Computed values

DFT (PBEsol) predicts that CuPtF6 (copper platinum fluoride) (P-31c) has an E_f of -1.39 eV atom⁻¹.